Task: estimate the r2SCAN+D4 result for GaAlIn2S2Se2 in Pm (remark: doubtful: it includes the strain energy of another functional's geometry).
Answer: energy of mixing from InGaSSe and InAlSSe in the Pm structure -13.35 meV/atom

Task: estimate the r2SCAN+D4 result for In4AlGa3S4Se4 in Pm (remark: doubtful: it includes the strain energy of another functional's geometry).
Answer: energy of mixing from InGaSSe and InAlSSe in the Pm structure -5.763 meV/atom